amorphous oxide of Ga and Zn in the atomic ratio 2:1, Ga atom (with a share of the trapped electrons; neighbours O at 1.88, 1.89 and 1.92 Å; nearest metal Ga at 2.41 Å; 4.38 Å from the defect) at interstitial H (charge -1; as a hydroxyl; nearest metals Ga at 2.5 Å, Ga at 2.5 Å, Zn at 2.9 Å, Ga at 3.0 Å and Ga at 3.2 Å) by HSE06 ΔSCF on r2SCAN geometries (remark: not checked against measurements; a learned potential made the glass; metals trap two of the electrons, and in HSE06 such forms are almost never as stable as charge +1; includes a lasting rearrangement of the glass; without the cell's charged background, about 0.2 eV higher per unit of positive charge) -> gallium 2p core-level binding energy minus its mean value in the film without defects -0.86 eV
a-Al2O3/a-InGa3Zn2O8 stack, Ga atom (bonded to 4 O at 1.79 to 1.95 Å; 2.2 Å from the defect's centre; 0.4 Å into the amorphous InGa3Zn2O8 from the interface) at an O vacancy with added 2 H (charge +4; 1.1 Å into the amorphous Al2O3 from the interface) in a stack by r2SCAN ΔSCF on HSE06 geometries (remark: atoms' shifts narrowly missed their lab check; one small model of the interface; includes a wider rearrangement of the stack; atoms move off their sites; the passivant doesn't stay bonded at the defect) -> Ga 2p XPS peak shift toward higher binding energy from the average position inside the amorphous InGa3Zn2O8 before the defect is introduced 1.09 eV
amorphous oxide of In and Ga in the atomic ratio 1:1, Ga atom (neighbours O at 1.84, 1.95, 1.97, 1.98 and 2.02 Å; nearest metal Ga at 2.82 Å; 2.48 Å from the defect) at an O vacancy (charge +2; the missing O was bonded to 1 In and 3 Ga; nearest metals In at 2.0 Å, Ga at 2.3 Å, Ga at 2.5 Å, Ga at 2.6 Å and Ga at 2.9 Å) by r2SCAN ΔSCF (remark: not checked against measurements; a learned potential made the glass; without the cell's charged background, about 0.2 eV higher per unit of positive charge) -> gallium 2p core-level binding energy minus its mean value in the film without defects 0.49 eV
amorphous SiO2 on β-Ga2O3(010), Ga atom (bonded to 4 O at 1.83 to 1.87 Å; 5.4 Å into the β-Ga2O3 from the interface) in a stack by PBEsol ΔSCF on HSE06 geometries (remark: atoms' shifts narrowly missed their lab check; one small model of the interface) -> Ga 2p photoemission peak shift on the binding-energy scale, measured from the mean position inside the β-Ga2O3 -0.06 eV, initial-state part of the Ga 2p shift (relative to the mean line inside the β-Ga2O3) -0.06 eV, final-state (screening) part of the Ga 2p shift (relative to the mean line inside the β-Ga2O3) 0.00 eV
IGZO (P2/m, #10), Ga-on-In antisite defect, Ga and Zn ordered in rows, charge 0, on the In site with 6 O at 2.17 to 2.23 Å, atom: Ga with 6 O at 2.01 to 2.12 Å, part of the defect by r2SCAN ΔSCF (remark: such values missed their lab check, which had only other elements) -> Ga 2p binding energy shift with respect to the pristine bulk 0.02 eV, Ga 2p BE shift due to initial-state effects, relative to the perfect lattice 0.04 eV, final-state contribution to the Ga 2p core-level shift relative to the perfect crystal -0.02 eV
amorphous Ga-Zn oxide (Ga:Zn = 5:1), Ga atom (with a share of the trapped electrons; neighbours O at 1.90, 1.90 and 1.96 Å; H at 1.86 Å; nearest metal Ga at 2.43 Å; 1.58 Å from the defect) at an O vacancy holding one H (charge -1; as H on metal; the missing O was bonded to 3 Ga; nearest metals Ga at 1.6 Å, Ga at 1.8 Å, Ga at 2.1 Å, Ga at 3.4 Å and Ga at 3.4 Å) by r2SCAN ΔSCF (remark: not checked against measurements; a learned potential made the glass; metals trap two of the electrons, and in HSE06 such forms are almost never as stable as charge +1; without the cell's charged background, about 0.2 eV higher per unit of positive charge) -> gallium 2p core-level binding energy minus its mean value in the film without defects -0.31 eV
Al2O3 on (0001) Al0.25Ga0.75N, Ga atom (bonded to 3 N at 1.98 to 2.11 Å and 1 Ga at 2.68 Å; 1.8 Å from the defect's centre; 5.9 Å into the Al0.25Ga0.75N from the interface at the Ga face (0001) of Al0.25Ga0.75N) at an N vacancy (charge -1; 6.1 Å into the Al0.25Ga0.75N from the interface at the N face (000-1) of Al0.25Ga0.75N) in a stack by HSE06 ΔSCF (remark: atoms' shifts narrowly missed their lab check; one small model of the interface; the glass has partly ordered) -> XPS binding-energy shift of Ga 2p from the same atom's defect-free value -0.91 eV
non-crystalline In–Ga–Zn oxide with [In]:[Ga]:[Zn] = 3:1:1, Ga atom (with a share of the trapped electrons; neighbours O at 1.83, 1.85 and 1.90 Å; nearest metal In at 2.64 Å; 2.47 Å from the defect) at an O vacancy holding one H (charge -1; as H on metal; the missing O was bonded to 2 In and 2 Zn; nearest metals Zn at 2.0 Å, In at 2.3 Å, In at 2.4 Å, Ga at 2.5 Å and Zn at 2.6 Å) by HSE06 ΔSCF on r2SCAN geometries (remark: not checked against measurements; a learned potential made the glass; it may ionize in a larger cell; metals trap two of the electrons, and in HSE06 such forms are almost never as stable as charge +1; without the cell's charged background, about 0.2 eV higher per unit of positive charge) -> gallium 2p core-level binding energy minus its mean value in the film without defects -0.55 eV
amorphous oxide of In and Ga in the atomic ratio 1:5, Ga atom (neighbours O at 1.83, 1.83, 1.90 and 1.93 Å; nearest metal Ga at 2.82 Å; 3.17 Å from the defect) at interstitial H (charge +1; as a hydroxyl; nearest metals Ga at 2.5 Å, Ga at 2.5 Å, Ga at 2.7 Å, Ga at 2.8 Å and Ga at 3.1 Å) by LAK ΔSCF on r2SCAN geometries (remark: not checked against measurements; a learned potential made the glass; without the cell's charged background, about 0.2 eV higher per unit of positive charge) -> gallium 2p core-level binding energy minus its mean value in the film without defects 0.48 eV
β-phase Ga2O3(-201) with an amorphous Al2O3 overlayer, Ga atom (bonded to 1 H at 1.75 Å and 3 O at 1.79 to 1.83 Å; bonded to the added H; 0.5 Å into the β-Ga2O3 from the interface) at an O vacancy with added H (charge +1; 1.0 Å into the β-Ga2O3 from the interface) in a stack by PBEsol ΔSCF on HSE06 geometries (remark: atoms' shifts narrowly missed their lab check; one small model of the interface; the glass has partly ordered) -> XPS binding-energy shift of Ga 2p from the same atom's defect-free value 0.71 eV, ΔEB^initial(Ga 2p) vs. the same atom without the defect 1.02 eV, final-state relaxation contribution to the Ga 2p BE shift vs. the same atom with no defect -0.31 eV
gallium nitride, pair made of an In atom occupying a Ga lattice site and a vacant N site, charge +1, atom: Ga with 3 N at 1.92 to 1.93 Å, 2.0 Å from the defect by r2SCAN ΔSCF (remark: such values missed their lab check, which had only other elements) -> Ga 2p binding energy shift with respect to the pristine bulk 0.75 eV, Ga 2p BE shift due to initial-state effects, relative to the perfect lattice 1.09 eV, final-state contribution to the Ga 2p core-level shift relative to the perfect crystal -0.34 eV
amorphous In-Ga-Zn oxide (In:Ga:Zn = 1:3:2), Ga atom (neighbours O at 1.80, 1.82 and 1.85 Å; H at 1.67 Å; nearest metal Ga at 2.83 Å; 1.67 Å from the defect) at an O vacancy holding one H (charge +1; as H on metal; the missing O was bonded to 2 Ga and 1 Zn; nearest metals Ga at 2.0 Å, Ga at 2.0 Å, Zn at 2.9 Å, Ga at 3.2 Å and Ga at 3.3 Å) by LAK ΔSCF on r2SCAN geometries (remark: not checked against measurements; a learned potential made the glass; without the cell's charged background, about 0.2 eV higher per unit of positive charge) -> gallium 2p core-level binding energy minus its mean value in the film without defects 0.66 eV